First-principles data

Crystal	Symmetry	Theory	Remark	Formation energy from the elements [eV per atom]
ZnPd$_{2}$Ti	P4/mmm	PET-OMAD-S (machine-learned potential)	-	-0.58
CdZn$_{3}$Be$_{2}$Se$_{2}$Te$_{4}$	C2	r2SCAN meta-GGA	-	-0.58
Sc$_{3}$Y$_{5}$O$_{4}$	C2	r2SCAN+D3(BJ)-ATM	-	-2.09
Zn$_{3}$Cd$_{3}$S$_{5}$Te	P3m1	HSE06 hybrid DFT	doubtful: it includes the strain energy of another functional's geometry	-0.73